reaction CpH* → (Cp)* + H* on Al/Cu-terminated θ-CuAl2(101); harmonic transition-state theory on RPBE//rev-vdW-DF2; common logarithm of the rate constant of the back reaction in s⁻¹ per site, at 300 °C and unit coverages 6.7; log10 of the fraction of gas-phase collisions with the surface that lead to reaction at 300 °C -8.8
reaction Ru(chd)(CO)3* + O* → Ru(CO)3* + cyclo[CH(O)CH2CH2CHCHCH]* on Ru(0001), chd: 1,3-cyclohexadiene; harmonic transition-state theory on RPBE//rev-vdW-DF2 (remark: a ligand is bound by another atom than usual; only an estimate, as no saddle converged); common logarithm of the rate constant of the back reaction in s⁻¹ per site, at 300 °C and unit coverages -2.7
step SiH2Cl2* → SiH2Cl* + Cl* on EtCp-precovered CoSi(100) (Co/Si termination, 1.9 EtCp nm⁻²), slab area 1.56 × 10⁻¹⁴ cm² per cell; harmonic transition-state theory on optB88-vdW//rev-vdW-DF2 (remark: the same calculation in rev-vdW-DF2 missed its lab check on clean surfaces' barriers; the barrier may be too high, as the path starts above the reactants' lowest state); common logarithm of the rate constant of the back reaction in s⁻¹ per site, at 300 °C and unit coverages 6.1; log10 γ (reaction probability per gas-phase collision with the surface, no blocking by the layer, 300 °C) 0.0
the reaction SiH2F2* → SiHF2* + H* on Ir(100); harmonic transition-state theory on RPBE//rev-vdW-DF2 (remark: it probably has a faster way to split; no saddle, as the path falls straight to the products; a reactant or product has no intact minimum); common logarithm of the rate constant of the back reaction in s⁻¹ per site, at 300 °C and unit coverages 0.3
RhH(CO)4* dissociation into RhH(CO)3* and CO* on Rh(111); harmonic transition-state theory on RPBE//rev-vdW-DF2 (remark: a ligand is bound by another atom than usual; the barrier may be far too high, as the path may not begin at the reactant's lowest pose; it probably has a faster way to split); common logarithm of the rate constant of the back reaction in s⁻¹ per site, at 300 °C and unit coverages 1.6
the reaction MoH2Cp2* → MoH2(Cp)* + (Cp)* on Mo(110); harmonic transition-state theory on rev-vdW-DF2 (remark: this method missed its lab check on barriers; it probably has a faster way to split); common logarithm of the rate constant of the back reaction in s⁻¹ per site, at 300 °C and unit coverages 7.8; log10 of the fraction of gas-phase collisions with the surface that lead to reaction at 300 °C 0.0
reaction AlH(EtCp)* → Al(EtCp)* + H* on Al/Ru-terminated RuAl(110); harmonic transition-state theory on RPBE//rev-vdW-DF2 (remark: no saddle, as the path falls straight to the products); common logarithm of the rate constant of the back reaction in s⁻¹ per site, at 300 °C and unit coverages 6.0
decomposition of adsorbed WOF to adsorbed WF and adsorbed O on silicon-terminated tetragonal WSi2(112) with 9.6 preadsorbed oxygen atoms per square nanometer, slab area 1.24 × 10⁻¹⁴ cm² per cell; harmonic transition-state theory on RPBE//rev-vdW-DF2 (remark: the surface itself rearranges; the layer rearranges into a lower form than its reference; an adsorbed state may be short-lived; the layer has a lower arrangement that the search missed; the barrier may be too high, as the path starts above the reactants' lowest state; the saddle has no imaginary mode on a rigid slab; the layer rearranges into a higher form than its reference, and a lower one may exist; the search may have missed a lower arrangement of the layer; may include a further rebuilding of the surface; the barrier may be too low, as DFT didn't follow the whole path); common logarithm of the rate constant of the back reaction in s⁻¹ per site, at 300 °C and unit coverages -3.8
reaction Mo((CH3)3CN)2(N(CH3)2)* → Mo((CH3)3CN)(N(CH3)2)* + (CH3)3CN* on Si-terminated Mo5Si3(110); harmonic transition-state theory on rev-vdW-DF2 (remark: this method missed its lab check on barriers; a ligand is bound by another atom than usual); common logarithm of the rate constant of the back reaction in s⁻¹ per site, at 300 °C and unit coverages -2.0
elementary step SiClI3* → SiI3* + Cl* over the silicon-terminated (021) facet of C49-phase TiSi2 (axis convention a < c < b); harmonic transition-state theory on r2SCAN+rVV10//rev-vdW-DF2 (remark: the same calculation in rev-vdW-DF2 missed its lab check on barriers; the surface itself rearranges; an adsorbate has partly split; the path may rise further; only an estimate, as no saddle converged; further bonds break past the saddle); common logarithm of the rate constant of the back reaction in s⁻¹ per site, at 300 °C and unit coverages -4.5
decomposition of surface-bound SiH2Cl2 to surface-bound SiH2Cl and Cl on Si-terminated PtSi(011) (b < a < c) bearing an Si precoverage of 15.8 per nm², slab area 1.58 × 10⁻¹⁴ cm² per cell; harmonic transition-state theory on rev-vdW-DF2 (remark: this method missed its lab check on clean surfaces' barriers; the surface itself rearranges; the layer rearranges into a lower form than its reference; the search may have missed a lower arrangement of the layer); common logarithm of the rate constant of the back reaction in s⁻¹ per site, at 300 °C and unit coverages -3.3
splitting of surface-bound MoBr2 into adsorbed MoBr and one bromine adatom on the silicon-terminated (112) face of tetragonal MoSi2 precovered with 12.1 oxygen atoms per square nanometer, slab area 1.24 × 10⁻¹⁴ cm² per cell; harmonic transition-state theory on r2SCAN+rVV10//rev-vdW-DF2 (remark: the same calculation in rev-vdW-DF2 missed its lab check on clean surfaces' barriers; the surface itself rearranges; the layer rearranges into a higher form than its reference, and a lower one may exist; the layer has a lower arrangement that the search missed; the saddle has no imaginary mode on a rigid slab; may include a further rebuilding of the surface); common logarithm of the rate constant of the back reaction in s⁻¹ per site, at 300 °C and unit coverages -1.3